Calculated properties

Crystal  System  Method  Remark  Orders of magnitude by which uptake on Ru(0001) is faster than on Ta2O5 at 150 °C
bare Ru(0001) surface relative to amorphous Ta2O5 with 4.7 OH nm⁻²  initial uptake of tricarbonyl(trimethylenemethane)ruthenium after the inhibitor trimethoxy(propyl)silane (100 Pa; a full layer wherever it stays), at 10 Pa precursor  transition-state theory on optB88-vdW//r2SCAN+rVV10 (no better than guessing on published processes)  r2SCAN+rVV10 missed its lab check on sticking probabilities; first steps on ideal surfaces, not a film's selectivity; one patch of a glass that a learned potential made; the slab has a lower form; this approach missed its lab check on selectivity; uptake on Ru(0001) may be too high; uptake on Ta2O5 may be too high  4.0